formula, space group, system, method, remark, electron band mass [m_0], experiment
PZT 50/50, Pmm2, [001] axis strained uniaxially by +2%, PBE, doubtful, 1.19, -
Na2CuClBr2, P3m1, in the unit cell of Ag2CuClBr2, PBE, -, 0.31, -
AgLiNb2O6, R3, -, mBJ, doubtful, 2.03, -
InSbSe3, R3m, -, rVV10, -, 0.24, -
rock-salt strontium sulfide, Fm-3m, [001] axis strained uniaxially by +3%, LAK, doubtful, 0.44, -
Na2La2Zr3O10, I4/mmm, -, r2SCAN, -, 1.19, -
CdSnO2, P4mm, -, r2SCAN+rVV10, -, 0.34, -
HfZrCl8, P2, +3% biaxial strain in the (001) plane, LAK, doubtful, 7.18, -
ordered Hf0.4Zr0.6O2, R-3m, under 10 GPa, PBE, -, 0.97, -
alpha-sodium cobalt oxide, -, -, GLLB-SC, -, 1.42, -
YNbO4, I41md, -, MS2, doubtful, 2.62, -
Cd4Pb2S3Se3, P3m1, -, revTPSS, -, 0.33, -
ordered Sn0.5Ge0.5O2, Pmn21, -, PBE, doubtful: the differences between the cells may be largely numerical noise or rounding, 0.17, -
Hf3N2O3, Cmcm, "uniaxial ε_[100] = -2.25%, ε⊥ = 0", PBE, -, 0.84, -
Sn2GeSi3N8, Pm, [001] axis strained uniaxially by -3.6%, PBE, -, 0.32, -
Na3Li3P2, P3m1, -, PBE, -, 0.17, -
titanium disulfide, P63mc, in the unit cell of SnS2, optB86b-vdW, -, 0.39, "TiS2 (C6 (CdI2 type), P-3m1): electron mass 1.5 m_e (9e+20 carriers per cm³, 298 K, n-type, slightly Ti-rich)"
SnSi2O6, C222, -, PW91, -, 1.45, -
Al5PAs4, R3m, -0.5% biaxial strain in the (0001) plane, revTPSS, -, 0.31, -
MgCd2SnO4, Amm2, [010] axis strained uniaxially by +2%, r2SCAN+D3(BJ), -, 0.40, -
ordered AlSe0.5S0.5, P-6m2, -, LDA, -, 0.48, -
Li3AlGa2S3Se3, Cm, -, r2SCAN+D3(BJ), doubtful, 0.44, -
CdMnS2, Cm, -, PBE, -, 0.24, -
Sn2ScTaO6, Fm-3m, at 20 GPa, PBEsol, -, 0.22, -
SrCaZr2O6, P4/mmm, -, PBEsol, -, 0.50, -
titanium orthosilicate, F-43m, -, PBEsol, -, 3.53, -
HfZrTi2Se8, Pm, -, PBE, -, 0.43, -
TaNbO5, Pmc21, +3% isotropic strain within the (010) plane, PBE, -, 1.02, -
ordered Ge0.5Si0.5O2, P321, +2% isotropic strain within the (0001) plane, SCAN, -, 0.57, -
HfTi2SiO8, Pm, [010] axis strained uniaxially by +3%, PBEsol, -, 1.20, -
CsSrCl3, P1, -, PBE, -, 0.42, -
Ge2PBr, -, "2D form, +2.4% uniaxial strain along the shortest lattice vector, other dimensions fixed", LDA, -, 0.18, -